TeO2(110)/LuNbO4(010) heterostructure / r2SCAN+rVV10 with HSE06 band edges / valence band offset of TeO2 with respect to LuNbO4: 1.20 eV / conduction band offset of TeO2 with respect to LuNbO4: 0.12 eV
BaZrN2(001)/PtS2(0001) heterostructure / r2SCAN+rVV10 with HSE06 band edges / valence band offset of BaZrN2 with respect to PtS2: 0.45 eV / conduction band offset of BaZrN2 with respect to PtS2: 1.23 eV